[PBEsol] Lu-Ni-Au compound Lu₃Ni₂Au [P4/mmm]: elastic constant C33 = 169.8 GPa, elastic constant C44 = 45.01 GPa, Poisson's ratio (Hill average) = 0.321, longitudinal speed of sound in a polycrystal = 3.601 km/s, transverse speed of sound in a polycrystal = 1.848 km/s, elastic Debye temperature = 233.1 K
[PBEsol] Ru-Ni compound Ru₅Ni [P6̄m2]: elastic constant C33 = 601.6 GPa, elastic constant C44 = 151.3 GPa, Poisson's ratio (Hill average) = 0.270, longitudinal speed of sound in a polycrystal = 6.771 km/s, transverse speed of sound in a polycrystal = 3.803 km/s, elastic Debye temperature = 536.8 K
[PBEsol] BaLuO₆Br [P312]: elastic constant C33 = 90.31 GPa, elastic constant C44 = 30.72 GPa, Poisson's ratio (Hill average) = 0.325, longitudinal speed of sound in a polycrystal = 4.667 km/s, transverse speed of sound in a polycrystal = 2.378 km/s, elastic Debye temperature = 318.5 K
[HISS] magnesium yttrium scandium oxide MgY₂ScO [P4/mmm] (remark: doubtful: it relaxed to a cell whose proportions differ from the given one's by over 8%): elastic constant C33 = 184.6 GPa, elastic constant C44 = 71.88 GPa, Poisson's ratio (Hill average) = 0.202, longitudinal speed of sound in a polycrystal = 5.870 km/s, transverse speed of sound in a polycrystal = 3.586 km/s, elastic Debye temperature = 422.8 K
[HSE06] Ni-Ag-In compound Ni₂AgIn [P4/mmm]: elastic constant C33 = 168.5 GPa, elastic constant C44 = 88.45 GPa, Poisson's ratio (Hill average) = 0.317, longitudinal speed of sound in a polycrystal = 4.633 km/s, transverse speed of sound in a polycrystal = 2.399 km/s, elastic Debye temperature = 328.5 K
[PBEsol] Al₃N₂P [P3m1]: elastic constant C33 = 314.0 GPa, elastic constant C44 = 47.65 GPa, Poisson's ratio (Hill average) = 0.301, Vickers hardness (empirical estimate) = 8.965 GPa, longitudinal speed of sound in a polycrystal = 8.436 km/s, transverse speed of sound in a polycrystal = 4.497 km/s
[HSE06] Ba-La-Au-Zn compound BaLaAu₂Zn₂ [P3̄m1]: elastic constant C33 = 60.05 GPa, elastic constant C44 = 10.69 GPa, Poisson's ratio (Hill average) = 0.377, longitudinal speed of sound in a polycrystal = 2.837 km/s, transverse speed of sound in a polycrystal = 1.259 km/s, elastic Debye temperature = 142.4 K
[PBEsol] Rh-Al-Cu compound RhAlCu₄ [P4/mmm]: elastic constant C33 = 199.3 GPa, elastic constant C44 = 119.5 GPa, Drude plasma energy (mean over directions) = 5.268 eV, Drude plasma energy (in the basal plane) = 5.529 eV, Drude plasma energy (along c) = 4.703 eV, resistivity times mean free path, ρλ (mean over directions) = 10.13 10⁻¹⁶ Ω m²
[PBEsol] Mg-Nb-Ir compound Mg₃NbIr₄ [P4/mmm]: elastic constant C33 = 262.4 GPa, elastic constant C44 = 112.2 GPa, Poisson's ratio (Hill average) = 0.281, longitudinal speed of sound in a polycrystal = 4.916 km/s, transverse speed of sound in a polycrystal = 2.711 km/s, elastic Debye temperature = 365.8 K
[PBEsol] NbW5V2 [I4/mmm]: elastic constant C33 = 464.2 GPa, elastic constant C44 = 98.84 GPa, Poisson's ratio (Hill average) = 0.318, longitudinal speed of sound in a polycrystal = 5.295 km/s, transverse speed of sound in a polycrystal = 2.736 km/s, elastic Debye temperature = 368.4 K
[HISS] zirconium iridium nickel silicide ZrIrNiSi₂ [I4̄m2]: elastic constant C33 = 410.4 GPa, elastic constant C44 = 101.9 GPa, Poisson's ratio (Hill average) = 0.280, longitudinal speed of sound in a polycrystal = 6.352 km/s, transverse speed of sound in a polycrystal = 3.514 km/s, elastic Debye temperature = 481.3 K
[PBEsol] ZrNi2Zn3 [P6/mmm]: elastic constant C33 = 265.3 GPa, elastic constant C44 = 69.47 GPa, Poisson's ratio (Hill average) = 0.303, longitudinal speed of sound in a polycrystal = 5.469 km/s, transverse speed of sound in a polycrystal = 2.908 km/s, elastic Debye temperature = 403.4 K
[HSE06] Ti3MoN4 [P-6m2]: elastic constant C33 = 868.5 GPa, elastic constant C44 = 176.3 GPa, Poisson's ratio (Hill average) = 0.239, longitudinal speed of sound in a polycrystal = 9.559 km/s, transverse speed of sound in a polycrystal = 5.595 km/s, elastic Debye temperature = 869.7 K
[PBEsol] niobium sulfide NbS [P6̄m2]: elastic constant C33 = 395.5 GPa, elastic constant C44 = 129.1 GPa, Poisson's ratio (Hill average) = 0.270, longitudinal speed of sound in a polycrystal = 7.078 km/s, transverse speed of sound in a polycrystal = 3.976 km/s, elastic Debye temperature = 532.4 K
[LDA] CaAgZnSi2 [I-4m2]: elastic constant C33 = 182.7 GPa, elastic constant C44 = 58.12 GPa, Poisson's ratio (Hill average) = 0.265, longitudinal speed of sound in a polycrystal = 5.544 km/s, transverse speed of sound in a polycrystal = 3.138 km/s, elastic Debye temperature = 400.3 K
[HSE06] Sc-Zn-Al compound Sc₂ZnAl₃ [R3̄m]: elastic constant C33 = 185.5 GPa, elastic constant C44 = 66.32 GPa, Poisson's ratio (Hill average) = 0.200, longitudinal speed of sound in a polycrystal = 7.012 km/s, transverse speed of sound in a polycrystal = 4.296 km/s, elastic Debye temperature = 540.8 K
[PBEsol] SrAuZnGa2 [I-4m2]: elastic constant C33 = 105.7 GPa, elastic constant C44 = 22.56 GPa, Drude plasma energy (mean over directions) = 5.942 eV, Drude plasma energy (in the basal plane) = 5.792 eV, Drude plasma energy (along c) = 6.231 eV, resistivity times mean free path, ρλ (mean over directions) = 11.69 10⁻¹⁶ Ω m²
[PBEsol] Pd-Au-Co-Sn compound PdAuCoSn₂ [P3m1]: elastic constant C33 = 230.3 GPa, elastic constant C44 = 29.21 GPa, Poisson's ratio (Hill average) = 0.380, longitudinal speed of sound in a polycrystal = 4.027 km/s, transverse speed of sound in a polycrystal = 1.774 km/s, elastic Debye temperature = 228.6 K
[r2SCAN] magnesium tin selenide MgSnSe₂ [R3̄m]: elastic constant C33 = 97.90 GPa, elastic constant C44 = 38.43 GPa, Poisson's ratio (Hill average) = 0.275, longitudinal speed of sound in a polycrystal = 4.434 km/s, transverse speed of sound in a polycrystal = 2.471 km/s, elastic Debye temperature = 283.4 K
[PBEsol] Ca-Pd-Zn compound CaPd₂Zn₂ [I4/mmm]: elastic constant C33 = 133.5 GPa, elastic constant C44 = 24.46 GPa, Poisson's ratio (Hill average) = 0.398, longitudinal speed of sound in a polycrystal = 3.993 km/s, transverse speed of sound in a polycrystal = 1.646 km/s, elastic Debye temperature = 210.6 K
[HSE06] YPdZnGe2 [I-4m2]: elastic constant C33 = 193.2 GPa, elastic constant C44 = 63.31 GPa, Poisson's ratio (Hill average) = 0.277, longitudinal speed of sound in a polycrystal = 4.914 km/s, transverse speed of sound in a polycrystal = 2.728 km/s, elastic Debye temperature = 345.1 K
[PBEsol] Ti2MoSi [P42/mmc]: elastic constant C33 = 350.6 GPa, elastic constant C44 = 50.20 GPa, Poisson's ratio (Hill average) = 0.330, longitudinal speed of sound in a polycrystal = 6.603 km/s, transverse speed of sound in a polycrystal = 3.329 km/s, elastic Debye temperature = 454.4 K
[PBEsol] AlB₄N₅ [I4̄m2]: elastic constant C33 = 680.3 GPa, elastic constant C44 = 278.2 GPa, Poisson's ratio (Hill average) = 0.182, Vickers hardness (empirical estimate) = 40.45 GPa, longitudinal speed of sound in a polycrystal = 14.06 km/s, transverse speed of sound in a polycrystal = 8.764 km/s
[PBEsol] Cd3Pt4Ag [I4/mmm]: elastic constant C33 = 217.5 GPa, elastic constant C44 = 75.04 GPa, Poisson's ratio (Hill average) = 0.356, longitudinal speed of sound in a polycrystal = 4.004 km/s, transverse speed of sound in a polycrystal = 1.893 km/s, elastic Debye temperature = 249.6 K
[PBEsol] PbGe3 [I-42d]: elastic constant C33 = 79.13 GPa, elastic constant C44 = 36.46 GPa, Poisson's ratio (Hill average) = 0.265, longitudinal speed of sound in a polycrystal = 3.715 km/s, transverse speed of sound in a polycrystal = 2.102 km/s, elastic Debye temperature = 232.4 K
[PBEsol] BaMgBiF [P4/nmm]: elastic constant C33 = 45.13 GPa, elastic constant C44 = 28.67 GPa, Poisson's ratio (Hill average) = 0.251, longitudinal speed of sound in a polycrystal = 3.378 km/s, transverse speed of sound in a polycrystal = 1.948 km/s, elastic Debye temperature = 217.1 K
[PBEsol] SrHfPdAs2 [I-4m2]: elastic constant C33 = 81.48 GPa, elastic constant C44 = 12.78 GPa, Poisson's ratio (Hill average) = 0.362, longitudinal speed of sound in a polycrystal = 3.479 km/s, transverse speed of sound in a polycrystal = 1.619 km/s, elastic Debye temperature = 193.6 K
[PBEsol] sodium silver titanium fluoride NaAgTiF₆ [P312]: elastic constant C33 = 31.58 GPa, elastic constant C44 = 8.06 GPa, Poisson's ratio (Hill average) = 0.350, longitudinal speed of sound in a polycrystal = 3.300 km/s, transverse speed of sound in a polycrystal = 1.584 km/s, elastic Debye temperature = 215.9 K
[PBEsol] In2Ga4P3Bi3 [P3m1]: elastic constant C33 = 97.01 GPa, elastic constant C44 = 19.45 GPa, Poisson's ratio (Hill average) = 0.317, longitudinal speed of sound in a polycrystal = 3.600 km/s, transverse speed of sound in a polycrystal = 1.865 km/s, elastic Debye temperature = 206.2 K
[PBEsol] Ti-Nb-Au compound TiNbAu [P4/nmm]: elastic constant C33 = 249.4 GPa, elastic constant C44 = 55.33 GPa, Poisson's ratio (Hill average) = 0.348, longitudinal speed of sound in a polycrystal = 4.668 km/s, transverse speed of sound in a polycrystal = 2.254 km/s, elastic Debye temperature = 294.7 K
[PBEsol] Lu-Cu-Al compound Lu₂CuAl₃ [P3m1]: elastic constant C33 = 86.41 GPa, elastic constant C44 = 73.07 GPa, Drude plasma energy (mean over directions) = 3.371 eV, Drude plasma energy (in the basal plane) = 3.735 eV, Drude plasma energy (along c) = 2.487 eV, resistivity times mean free path, ρλ (mean over directions) = 20.36 10⁻¹⁶ Ω m²
[PBEsol] Ti-Ru-Pt-Al compound TiRu₂Pt₂Al₃ [P4mm]: elastic constant C33 = 391.3 GPa, elastic constant C44 = 98.04 GPa, Poisson's ratio (Hill average) = 0.310, longitudinal speed of sound in a polycrystal = 5.630 km/s, transverse speed of sound in a polycrystal = 2.956 km/s, elastic Debye temperature = 408.7 K